Calculated properties

Calculations on BiRuO₃ (space group Cc, #9) with r²SCAN yield a ΔH_f of -1.0 eV/atom. Calculations on TiFe₄ZnSi₂ (space group P4/mmm, #123) with r²SCAN yield a ΔH_f of -0.2 eV/atom. With r²SCAN, we obtain for LiRhSn (space group P6₃/mmc, #194) a ΔH_f of -0.5 eV/atom. With r²SCAN, we obtain for BaZn₂S₃ (space group P4₂/mnm, #136) a ΔH_f of -1.4 eV/atom.